Calculations on one Al adatom at the A step of Co(0001), the step with a square microfacet with transition-state theory on RPBE (remark: the same calculation in r2SCAN+rVV10 missed its lab check on barriers; only a scale, as the barrier is under 3 kT) yield a Γ_hop per path on the terrace at 25 °C of 5.7e+11 s⁻¹, a Γ_hop per path on the terrace at 100 °C of 7.4e+11 s⁻¹, a Γ_hop per path on the terrace at 250 °C of 9.9e+11 s⁻¹ and a Γ_hop per path on the terrace at 400 °C of 1.2e+12 s⁻¹. With transition-state theory on RPBE with r2SCAN+rVV10's prefactor, we obtain for a single Zn adatom at a close-packed step on vicinal Cu(100) (remark: the same calculation in r2SCAN+rVV10 missed its lab check on barriers) a Γ_hop per path on the terrace at 25 °C of 1.4e+08 s⁻¹, a Γ_hop per path on the terrace at 100 °C of 1.1e+09 s⁻¹, a Γ_hop per path on the terrace at 250 °C of 1.2e+10 s⁻¹ and a Γ_hop per path on the terrace at 400 °C of 4.3e+10 s⁻¹. With transition-state theory on RPBE, we obtain for a single Sb adatom at an A step (with a square microfacet) of Ni(111) (remark: the same calculation in r2SCAN+rVV10 missed its lab check on barriers) a Γ_hop per path on the terrace at 25 °C of 5.6e+10 s⁻¹. Calculations on one Zn adatom at the A step of Ru(0001), the step with a square microfacet with transition-state theory on r2SCAN+rVV10 with PBEsol's prefactor (remark: this method missed its lab check on barriers; the slab's magnetism may be an artefact) yield a Γ_hop per path on the terrace at 25 °C of 4.4e+10 s⁻¹. With transition-state theory on r2SCAN+rVV10 with PBEsol's prefactor, we obtain for a single Sb adatom at a B step (with a triangular microfacet) of Ti(0001) (remark: this method missed its lab check on barriers) a Γ_hop per path on the terrace at 25 °C of 2.4e+10 s⁻¹ and a Γ_hop per path on the terrace at 100 °C of 5.8e+10 s⁻¹. Calculations on a single Sb adatom at a close-packed step on vicinal Ta(110) with transition-state theory on RPBE with PBEsol's prefactor (remark: the same calculation in r2SCAN+rVV10 missed its lab check on barriers) yield a Γ_hop per path on the terrace at 25 °C of 1e+06 s⁻¹, a Γ_hop per path on the terrace at 100 °C of 1.8e+07 s⁻¹, a Γ_hop per path on the terrace at 250 °C of 4.9e+08 s⁻¹ and a Γ_hop per path on the terrace at 400 °C of 3e+09 s⁻¹. With transition-state theory on PBEsol, we obtain for one Pt adatom at the A step of Hf(0001), the step with a square microfacet (remark: the same calculation in r2SCAN+rVV10 missed its lab check on barriers) a Γ_hop per path on the terrace at 25 °C of 140000 s⁻¹, a Γ_hop per path on the terrace at 100 °C of 3.8e+06 s⁻¹, a Γ_hop per path on the terrace at 250 °C of 1.7e+08 s⁻¹ and a Γ_hop per path on the terrace at 400 °C of 1.4e+09 s⁻¹. Calculations on one Ag adatom at the A step of Ir(111), the step with a square microfacet with transition-state theory on r2SCAN+rVV10 (remark: this method missed its lab check on barriers) yield a Γ_hop per path on the terrace at 25 °C of 1.4e+10 s⁻¹ and a Γ_hop per path on the terrace at 100 °C of 3.5e+10 s⁻¹. Calculations on a single Cu adatom at a B step (with a triangular microfacet) of Pd(111) with transition-state theory on PBEsol (remark: the same calculation in r2SCAN+rVV10 missed its lab check on barriers; the program warned about an electronic state) yield a Γ_hop per path on the terrace at 25 °C of 2.4e+10 s⁻¹ and a Γ_hop per path on the terrace at 100 °C of 5.9e+10 s⁻¹. Calculations on a single Al adatom at a close-packed step on vicinal Au(100) with transition-state theory on RPBE with r2SCAN+rVV10's prefactor (remark: the same calculation in r2SCAN+rVV10 missed its lab check on barriers; a lower route may have been missed; a lower site may have been missed) yield a Γ_hop per path on the terrace at 25 °C of 0.0043 s⁻¹, a Γ_hop per path on the terrace at 100 °C of 5.0 s⁻¹, a Γ_hop per path on the terrace at 250 °C of 16000 s⁻¹ and a Γ_hop per path on the terrace at 400 °C of 1.3e+06 s⁻¹. Calculations on one Au adatom at the triangular-microfaceted B step of the Re(0001) surface with transition-state theory on RPBE with r2SCAN+rVV10's prefactor (remark: the same calculation in r2SCAN+rVV10 missed its lab check on barriers; only a scale, as the barrier is under 3 kT) yield a Γ_hop per path on the terrace at 400 °C of 1.1e+11 s⁻¹. Calculations on a single Ti adatom at a close-packed step of Nb(110) with transition-state theory on r2SCAN+rVV10 with PBEsol's prefactor (remark: this method missed its lab check on barriers; functionals disagree on its spin; the slab's magnetism may be an artefact; only a scale, as the barrier is under 3 kT) yield a Γ_hop per path on the terrace at 250 °C of 1.2e+11 s⁻¹ and a Γ_hop per path on the terrace at 400 °C of 2.2e+11 s⁻¹. With transition-state theory on RPBE with r2SCAN+rVV10's prefactor, we obtain for one Ni adatom at the triangular-microfaceted B step of the Mg(0001) surface (remark: the same calculation in r2SCAN+rVV10 missed its lab check on barriers; the adatom is metastable, as it's lower once it enters or rearranges the surface; only a scale, as the barrier is under 3 kT) a Γ_hop per path on the terrace at 100 °C of 2.2e+11 s⁻¹, a Γ_hop per path on the terrace at 250 °C of 4.5e+11 s⁻¹ and a Γ_hop per path on the terrace at 400 °C of 6.8e+11 s⁻¹. With transition-state theory on r2SCAN+rVV10 with PBEsol's prefactor, we obtain for a single Rh adatom at an A-type step on Rh(111) with 50% Zn in the edge row, at every other site (remark: this method missed its lab check on barriers; the slab's magnetism may be an artefact; the added element's arrangement is assumed; the prefactor is assumed, and may be tenfold off) a Γ_hop per path on the terrace at 25 °C of 1.7e+09 s⁻¹, a Γ_hop per path on the terrace at 100 °C of 8.4e+09 s⁻¹ and a Γ_hop per path on the terrace at 250 °C of 5.3e+10 s⁻¹. Calculations on a single Ag adatom at a close-packed step on vicinal V(110) with transition-state theory on r2SCAN+rVV10 with PBEsol's prefactor (remark: this method missed its lab check on barriers; the program warned about an electronic state) yield a Γ_hop per path on the terrace at 25 °C of 3.2e+09 s⁻¹, a Γ_hop per path on the terrace at 100 °C of 1.1e+10 s⁻¹ and a Γ_hop per path on the terrace at 250 °C of 4.1e+10 s⁻¹.